Computed values

La2In5Ga (space group Amm2) was studied in r2SCAN meta-GGA, where its number of 5p electrons per indium atom in filled states equals 1.9, its In 5p-band center vs. EF (occupied states) equals -2.78 eV, its number of 4s electrons per gallium atom in filled states equals 1.2, its Ga 4s-band center vs. EF (occupied states) equals -5.63 eV, its number of 4p electrons per gallium atom in filled states equals 1.9 and its Ga 4p-band center vs. EF (occupied states) equals -2.57 eV.
Mg7Au2 (space group P-3m1, No. 164) was studied in r2SCAN meta-GGA, where its number of 5d electrons per gold atom in filled states equals 9.8 and its Au 5d-band center vs. EF (occupied states) equals -5.18 eV.
Within r2SCAN meta-GGA, La2Ir2Al3 (space group C2/m, No. 12) is found to have a number of 3p electrons per aluminum atom in filled states of 2.1 and an Al 3p-band center vs. EF (occupied states) of -3.17 eV.
Within r2SCAN meta-GGA, YAg6In6 (space group Immm, No. 71) is found to have a number of 5p electrons per indium atom in filled states of 2.3 and an In 5p-band center vs. EF (occupied states) of -3.20 eV.
Within r2SCAN meta-GGA, Ag14Mn2Se9 (space group P-3, No. 147) is found to have a number of 4d electrons per silver atom in filled states of 9.9, an Ag 4d-band center vs. EF (occupied states) of -4.00 eV, a number of 3d electrons per manganese atom in filled states of 5.4, a Mn 3d-band center vs. EF (occupied states) of -3.15 eV, a number of 4p electrons per selenium atom in filled states of 4.9 and a Se 4p-band center vs. EF (occupied states) of -3.35 eV.
Within r2SCAN meta-GGA, W2Mo3Si3 (space group Ibam, No. 72) is found to have a number of 5d electrons per tungsten atom in filled states of 5.1, a W 5d-band center vs. EF (occupied states) of -3.31 eV, a number of 4d electrons per molybdenum atom in filled states of 5.4, a Mo 4d-band center vs. EF (occupied states) of -3.22 eV, a number of 3p electrons per silicon atom in filled states of 2.8 and a Si 3p-band center vs. EF (occupied states) of -4.78 eV.
Within r2SCAN+U, herbertsmithite (Cu3Zn(OH)6Cl2) is found to have a number of 1s electrons per hydrogen atom in filled states of 0.3, a H 1s-band center vs. VBM (occupied states) of -6.04 eV, a number of 3p electrons per chlorine atom in filled states of 5.6 and a Cl 3p-band center vs. VBM (occupied states) of -1.43 eV.
ScZr5Rh6 (space group Cmmm, No. 65) was studied in r2SCAN meta-GGA, where its number of 3d electrons per scandium atom in filled states equals 1.7, its Sc 3d-band center vs. EF (occupied states) equals -2.79 eV, its number of 4d electrons per zirconium atom in filled states equals 2.9, its Zr 4d-band center vs. EF (occupied states) equals -3.08 eV, its number of 4d electrons per rhodium atom in filled states equals 8.3 and its Rh 4d-band center vs. EF (occupied states) equals -3.24 eV.